Computed values

When a surface Hf atom (bonded to 5 O and F, and to Cl of the adsorbate; 3.4 Å below the adsorbate-free surface's top heavy atom) beside intact adsorbed ZrCl4 on amorphous HfO2 bearing 6.7 fluorine atoms per square nanometer (coverage 0.84 per nm²) is calculated with r2SCAN on r2SCAN+rVV10 geometries (remark: one small patch, and a learned potential made the glass; the surface is metastable, as it has a lower form; a bond of the surface opens), the ground-state Bader charge of Hf is 2.63 e and the net Bader charge of the core-ionized hafnium atom, core-hole charge included is 2.77 e.
When the nearest metal to an H on metal at interstitial H (charge -1) in amorphous oxide of Ga and Zn in the atomic ratio 2:1 is calculated with HSE06 ΔSCF on r2SCAN geometries (remark: not checked against measurements; a learned potential made the glass; without the cell's charged background, about 0.2 eV higher per unit of positive charge; some sites include a lasting rearrangement of the glass; most sites probably have a lower form), the Ga 2p binding energy minus its mean value in the defect-free film (averaged over 24 Ga sites) is -0.30 eV, the Ga 2p binding energy minus its mean value in the defect-free film (minimum over 24 Ga sites) is -1.06 eV, the Ga 2p binding energy minus its mean over Ga atoms in the defect-free film, highest of 24 sites where the atom in question is Ga is 0.23 eV, the site-averaged gallium 2p core-electron binding energy shift (ΔCEBE) for the 15 sites bonded to 3 oxygen and 1 hydrogen atoms, relative to the gallium mean in the defect-free film is -0.15 eV, the site-averaged gallium 2p core-electron binding energy shift (ΔCEBE) for the 8 sites bonded to 4 oxygen and 1 hydrogen atoms, relative to the gallium mean in the defect-free film is -0.48 eV and the Zn 2p binding energy minus its mean value in the defect-free film (averaged over 8 Zn sites) is 0.11 eV.
When a shorted capacitor of monoclinic (P21/c) Hf0.5Zr0.5O2 (001) between Ta-ended TaN(111) electrodes (8 cation planes thick, ordered alloy, clamped to the polar phase's lattice, twofold axis a along the polar phase's long axis, rock-salt TaN strained to fit the film, abrupt single-domain model, planes counted from an interface, mean of both sides) is calculated with r2SCAN+rVV10 (remark: not checked against measurements), the layer-averaged cation Bader charge (cation layer 1) is 2.18 e, the layer-averaged cation Bader charge (cation layer 2) is 2.65 e, the layer-averaged cation Bader charge (cation layer 3) is 2.66 e and the layer-averaged cation Bader charge (cation layer 4) is 2.66 e.
When Pca2₁ ZrO2 with 3.12% Be on cation sites, compensated by vacancies on 1.56% of O sites ((111) film at 0% biaxial strain, one quasi-random Zr31BeO63 cell, uniform polarization reversal with oxygen crossing the cation planes, through Pbcm) is calculated with r2SCAN+rVV10, the mean anion travel with respect to the cation sublattice is 0.746 angstrom and the effective charge of an anion over its travel is -2.02 e.
When gaseous Bi2Br6, the dimer of BiBr3 (from the crystal with space group C2/m, 2 formula units per primitive cell) is calculated with rev-vdW-DF2, the dipole moment μ is 2.60 D and the lowest harmonic wavenumber is 13 1/cm.
We ran B2GP-PLYP-D3(BJ)//ωB97X-D3(BJ) on the gas-phase dissociative ionization e⁻ + Fe(acac)3 → Fe(acac)2 + acac⁺ (rearranged) + 2 e⁻ (acac: acetylacetonato) (remark: not checked against measurements) and found that its 0 K thermochemical limit for the reaction is 10.55 eV.
We ran HSE06 ΔSCF on r2SCAN+rVV10 geometries on a Cl atom (in C2H3Cl2HfO2; bonded to Hf; one of 2 alike) of the adsorbed product of the step O-HfCl3* + AcOH → O-HfCl2(OAc)* + HCl (earlier: HfCl4 binds at O-H and loses Cl as HCl) on α-cristobalite SiO2(101) surface with 4.9 single silanol groups per nm² (coverage 0.61 per nm²) (remark: not checked against measurements; the product may have lower forms) and found that its chemical shift ΔE_b of the chlorine 2p3/2 binding energy relative to chlorine bonded to hafnium in HfCl4 vapour is -1.38 eV.
We ran r2SCAN meta-GGA on Re diffusing by the vacancy mechanism in Ta2C (ditantalum carbide) (P-3m1, #164) (on Ta's site, paired with a vacancy of Ta, rich limits set by the pure elements or spontaneous vacancies, ignoring other compounds) (remark: this method missed its lab check; a structure wasn't relaxed in its final electronic state; diffusion in real samples may be far faster) and found that its activation energy for diffusion including vacancy formation in the tantalum-rich limit is 9.01 eV and its activation energy for diffusion including vacancy formation in the carbon-rich limit is 7.91 eV.
We ran harmonic transition-state theory on optB88-vdW//rev-vdW-DF2 on the reaction NiCl2* + H* → NiCl* + HCl* on Si-terminated NiSi2(111) precovered with 7.8 H per nm² (1.15 nm² cell) (remark: the same calculation in rev-vdW-DF2 missed its lab check on clean surfaces' barriers; an adsorbed state may be short-lived; the layer rearranges into a higher form than its reference, and a lower one may exist) and found that its log10 of the reverse rate constant in s⁻¹ at 300 °C, per site at unit coverages is 3.8.
We ran HSE06 hybrid DFT on the dangling orbital on indium coordinated by two As and one O in the vicinity of the interface that Al2O3 forms with the In-terminated (001) surface of InAs (0.7 Å into the InAs from interface 2, the lower cation-terminated (001) face of InAs against Al2O3, total charge 0, reaction: In• + H2O → In-OH + H) (remark: one path at one site in one model; the released atom ends up bonded, not free; an end point may not be fully relaxed; the products have a lower arrangement; not checked against measurements) and found that its backward barrier is 0.08 eV.
When an O vacancy with added N near the interface of amorphous Al2O3 on amorphous InGaZn4O7 (1.9 Å into the amorphous Al2O3 from interface 1) is calculated with TASK (remark: one site in one model; one charge is only metastable; the glass itself may hold the carrier; includes a wider rearrangement of the stack; the same calculation in HSE06 missed its lab check), the E(+5/+4) − E_V, with E_V of amorphous InGaZn4O7 is -0.43 eV.
When the reaction N-H* + TiF4 → N-TiF3* + HF (first ligand exchange) on TiN(111), with a full layer of NH in the places of the next N (0.93 nm² cell) is calculated with r2SCAN+rVV10 (remark: the saddle covers only a later part of the step), the d(H–F) at the TS (bond formed) is 0.97 angstrom, the d(Ti–N) at the TS (bond formed) is 1.83 angstrom, the transition-state interatomic distance of the N–H bond broken in the reaction is 1.67 angstrom, the transition-state interatomic distance of the Ti–F bond broken in the reaction is 2.68 angstrom and the lower bound on the TS imaginary frequency is 93 1/cm.
We ran PBEsol on r2SCAN geometries on Ir diffusing by the vacancy mechanism in NbC (columbium carbide) (Fm-3m, #225) (on Nb's site, paired with a vacancy of Nb) (remark: not checked against measurements; the ideal crystal is unstable in this method; activation energies built on it missed their lab check) and found that its 3D migration barrier is 4.27 eV and its maximum saddle-point energy of the dopant-moving jumps, with the lowest dopant–vacancy pair as zero is 2.40 eV.
When Ta diffusing by the vacancy mechanism in PtAl2 (platinum dialuminide) (Fm-3m, #225) (on Al's site, paired with a vacancy of Al) is calculated with optB86b-vdW on r2SCAN geometries (remark: not checked against measurements), the solute–vacancy binding energy (positive = attractive) is 0.12 eV.
We ran r2SCAN+rVV10 on an F atom (in CF; bonded to C) of reacted CF2 (split into CF (on O and Zr) and F (on Zr)) on bare, unpassivated (-111) surface of the monoclinic polymorph of ZrO2 (coverage 0.75 per nm²) (remark: other products may be lower) and found that its bonded F–C distance is 1.34 angstrom and its height above the topmost non-hydrogen atom of the adsorbate-free surface is 2.2 angstrom.
We ran RPBE on diffusion of the interstitial H along the coincidence interface of tetragonal MoSi2(110) with N-terminated TiN(111) (matched at 4:9 surface cells, rotated by 0.1°, TiN strained by 0.9% and 0.6%) (remark: the same calculation in r2SCAN missed its lab check; an idealized interface) and found that its barrier height for diffusive migration along [-111] is 0.92 eV, its in-plane migration barrier perpendicular to [-111] is 0.92 eV, its excess migration barrier over bulk for the easiest direction is 0.56 eV and its migration barrier in the easiest direction minus the bulk's, plus the segregation energy is -0.73 eV.